DFT results

Within r2SCAN, the La-Pd-Sn compound LaPdSn4 in Cmcm, orthorhombic is found to have a volume of 25.8 Å^3/atom.